Calculated properties

HSE06 gives Ca on Ga's site next to Cd on Ga's site in wurtzite GaN (space group P63mc) (net spin 1 μB at charge -1 and 0 μB at charge -2, in a metastable form at charge -2) (remark: the pair isn't bound at some charges; such barriers missed their lab check, and real ones can be far lower) a classical electron-capture energy barrier from the crossing of the configuration-coordinate curves, initial charge -1 of 0.72 eV, an electron capture barrier from Marcus theory (initial charge state -1) of 0.86 eV and a hole capture barrier from Marcus theory (initial charge state -2) of 0.31 eV. HSE06 gives a C–O defect pair (C_i–O_i) in 4H-CSi (space group No. 186) (spin magnetic moments of 0 and 1 μB in charge states 0 and -1, respectively, metastable in charge state 0) (remark: such barriers missed their lab check, and real ones can be far lower) a classical electron-capture energy barrier from the crossing of the configuration-coordinate curves, initial charge 0 of 0.30 eV, an electron capture barrier from Marcus theory (initial charge state 0) of 0.31 eV, a classical hole capture barrier at charge -1 from the configuration coordinate diagram of 1.34 eV and a hole capture barrier from Marcus theory (initial charge state -1) of 1.02 eV. HISS predicts that Ga on Ge's site next to In on Ge's site in diamond-cubic Ge (space group Fd-3m) (net spin 0 μB at charge 0 and 1 μB at charge -1) (remark: the pair isn't bound at some charges; from an extrapolated curve; such barriers missed their lab check, and real ones can be far lower) has a classical electron-capture energy barrier from the crossing of the configuration-coordinate curves, initial charge 0 of 0.27 eV and a classical hole capture barrier at charge -1 from the configuration coordinate diagram of 0.03 eV. DD-r²SCAN gives a vacancy of Hf next to a vacancy of O in monoclinic HfO2 (space group P21/c) (on the O site with 3 Hf neighbours at a mean 2.08 Å, net spin 1 μB at charge +1 and 0 μB at charge 0) (remark: the host also self-traps holes; from an extrapolated curve; such barriers missed their lab check, and real ones can be far lower) a classical hole capture barrier at charge 0 from the configuration coordinate diagram of 0.01 eV. r²SCAN predicts that a La–vacancy defect pair (La_Zr–v_O) in ordered Hf0.5Zr0.5O2 (space group No. 7) (O site, CN = 1 Hf + 2 Zr, ⟨d⟩ = 2.11 Å, M = 1 μB (q = +2) and 0 μB (q = +1)) (remark: one charge would lose its carrier to a band; from an extrapolated curve; such barriers missed their lab check, and real ones can be far lower) has a classical electron-capture energy barrier from the crossing of the configuration-coordinate curves, initial charge +2 of 1.95 eV. HSE06 gives a C–Fe defect pair (C_Si–Fe_i) in Si-I (spin magnetic moments of 3 and 2 μB in charge states +1 and 0, respectively, metastable in charge state 0) (remark: the pair isn't bound at some charges; from an extrapolated curve; such barriers missed their lab check, and real ones can be far lower) a classical electron-capture energy barrier from the crossing of the configuration-coordinate curves, initial charge +1 of 0.02 eV and a classical hole capture barrier at charge 0 from the configuration coordinate diagram of 1.21 eV. r²SCAN predicts that a Te atom occupying an O lattice site (Te_O) in B4 OZn (spin state with total moment 1 μB for defect charge +1 and 0 μB for defect charge 0) (remark: such barriers missed their lab check, and real ones can be far lower) has a classical electron-capture energy barrier from the crossing of the configuration-coordinate curves, initial charge +1 of 0.15 eV and a classical hole capture barrier at charge 0 from the configuration coordinate diagram of 0.04 eV. r²SCAN predicts that a Re atom occupying a Ga lattice site (Re_Ga) in β-Ga2O3 (Ga site with 6 O ligands, mean bond length 2.00 Å, net spin moment 1 μB when the charge is +3 and 2 μB when it is +2) (remark: from an extrapolated curve; such barriers missed their lab check, and real ones can be far lower) has a classical electron-capture energy barrier from the crossing of the configuration-coordinate curves, initial charge +3 of 0.83 eV. HSE06 gives a Sb atom occupying a N lattice site (Sb_N) in w-AlN (spin magnetic moments of 1 and 0 μB in charge states +5 and +4, respectively, metastable in charge state +4) (remark: one charge is never the lowest (negative U); the spin is unsure; an unsure charge correction; such barriers missed their lab check, and real ones can be far lower) a classical hole capture barrier at charge +4 from the configuration coordinate diagram of 0.03 eV and a hole capture barrier from Marcus theory (initial charge state +4) of 0.02 eV. DD-r²SCAN gives Zn on Al's site next to interstitial H in α-Al2O3 (space group R-3c) (net spin 1 μB at charge +1 and 0 μB at charge 0) (remark: the carrier changes its orbital on the way; from an extrapolated curve; such barriers missed their lab check, and real ones can be far lower) a classical hole capture barrier at charge 0 from the configuration coordinate diagram of 0.00 eV. r²SCAN gives a Sc atom occupying a Ce lattice site (Sc_Ce) in ceria (CeO2) (spin state with total moment 2 μB for defect charge +1 and 1 μB for defect charge 0) (remark: the same atoms are lower as another defect; the carrier changes its orbital on the way; from an extrapolated curve; such barriers missed their lab check, and real ones can be far lower) a classical electron-capture energy barrier from the crossing of the configuration-coordinate curves, initial charge +1 of 0.30 eV, an electron capture barrier from Marcus theory (initial charge state +1) of 0.44 eV, a classical hole capture barrier at charge 0 from the configuration coordinate diagram of 0.11 eV and a hole capture barrier from Marcus theory (initial charge state 0) of 0.13 eV. HSE06 predicts that Ag on Zn's site in zinc-blende ZnS (space group F-43m) (net spin 1 μB at charge 0 and 0 μB at charge -1) (remark: from an extrapolated curve; such barriers missed their lab check, and real ones can be far lower) has a classical hole capture barrier at charge -1 from the configuration coordinate diagram of 0.19 eV. HSE06 predicts that Cu on Ga's site in CuAu-I ordered InGaAs2 (space group P-4m2) (net spin 1 μB at charge -1 and 0 μB at charge -2) (remark: from an extrapolated curve; such barriers missed their lab check, and real ones can be far lower) has a classical hole capture barrier at charge -2 from the configuration coordinate diagram of 0.40 eV. DD-r²SCAN predicts that C on As's site next to a vacancy of Ga in zinc-blende GaAs (space group F-43m) (net spin 0 μB at charge 0 and 1 μB at charge -1, in a metastable form at charge -1) (remark: the same atoms are lower as another defect; the pair isn't bound at some charges; such barriers missed their lab check, and real ones can be far lower) has a classical electron-capture energy barrier from the crossing of the configuration-coordinate curves, initial charge 0 of 0.03 eV and an electron capture barrier from Marcus theory (initial charge state 0) of 0.02 eV. DD-r²SCAN predicts that Os on Ti's site in rutile TiO2 (space group P42/mnm) (net spin 3 μB at charge +1 and 2 μB at charge 0) (remark: the carrier changes its orbital on the way; depends on the cell's size; from an extrapolated curve; such barriers missed their lab check, and real ones can be far lower) has a classical electron-capture energy barrier from the crossing of the configuration-coordinate curves, initial charge +1 of 0.02 eV. r²SCAN gives a C atom occupying an O lattice site (C_O) in hexagonal La2O3 (spin state with total moment 2 μB for defect charge +2 and 1 μB for defect charge +1) (remark: one charge is never the lowest (negative U); from an extrapolated curve; such barriers missed their lab check, and real ones can be far lower) a classical electron-capture energy barrier from the crossing of the configuration-coordinate curves, initial charge +2 of 0.29 eV.